{"compound": "ordered MnNiGe0.5Si0.5", "space_group": "Pmc21", "method": "r2SCAN", "formation energy from the elements [eV atom⁻¹]": -0.42}